Computed values

Calculations on LiLuZnWO$_{6}$ [R3] with hybrid DFT (HSE06) yield a volume of 11 Å³ per atom. With DFT-PBE, we obtain for Hf$_{3}$Ta$_{5}$Rh$_{10}$Al$_{2}$ [P4/mmm] a density of 13.17 g/cm³, an energy above competing phases of 39 meV/atom, a cohesive energy of 6.90 eV/atom and a states at Fermi level of 0.61 per eV per atom. With r²SCAN+rVV10, we obtain for MDH [Cm] an energy of formation of -1.9 eV per atom. In the lab, Mg(OH)2 (P-3m1) shows a formation enthalpy of -924.66 kJ/mol, or -1.9167 eV/atom (298 K). Calculations on CaFe$_{2}$SiO$_{6}$ [C2] with DFT (r2SCAN) yield a net moment of 0.0 μB per atom.